DFT results

crystal	space group	method	average intralayer effective mass of electrons at the r²SCAN level [m₀]
orthorhombic ZnHgI₄	Pban	r2SCAN meta-GGA	0.24